optB88-vdW predicts that Hf3TeSe (space group Cmcm) has a computed energy gap of 0.00 eV.
r2SCAN meta-GGA predicts that Sn4ZnSe5 (space group I4) (remark: doubtful) has a harmonic average of the effective mass of holes over crystal directions of 0.318 m_e.
HSE06 hybrid DFT predicts that MgSeO4 (space group I-4) (+0.75% biaxial strain in the (001) plane) has a computed direct band gap of 6.294 eV.
r2SCAN meta-GGA gives Cs4AuBr2Cl (space group P2/m) (remark: doubtful) a harmonic average of the effective mass of holes over crystal directions of 2.002 m_e.